Q: What does r2SCAN+U+rVV10 give for Sr2CuF6 in #64 (remark: the magnetic order is undecided)?
A: The largest atomic moment is 0.79 μB, the magnetisation is 0.09 T and the lead of parallel spins over the best other order is 0.0 meV per magnetic atom.